Simulation summary

According to PBEsol, SrAu2Si2 (space group I4/mmm) has a formation energy of -0.56 eV/atom.
According to r²SCAN, AcNi2Sb2 (space group P4/nmm) has a volume of 21.2 Å³/atom.